Simulation summary

Formula; Space group; Case; Theory; Remark; Result
ordered InSe0.5S0.5; P-6m2, No. 187; -; SevenNet-l3i5+D3(BJ) (machine-learned potential); -; formation energy -0.54 eV per atom
PbSi11; P3m1, No. 156; in the GeSi11 lattice; MACE-MPA-0 (machine-learned potential); -; elastic constant C44 27.79 GPa
HfTaAlC; P-6m2; -; GGA-PBE; -; density of states within about 0.4 eV of the Fermi level 0.306 states/eV per atom
Sb2O3; Pccn; +4.5% biaxial strain in the (001) plane; GGA-PBEsol; doubtful; energy relative to the unstrained cell 13.12 meV/atom